{"compound": "tin monoselenide", "system": "freestanding sheet, +3% biaxial strain in its plane", "method": "DFT-PBE", "energy relative to the unstrained cell [meV/atom]": 11.14, "mean in-plane stress, positive in tension [N/m]": 1.106}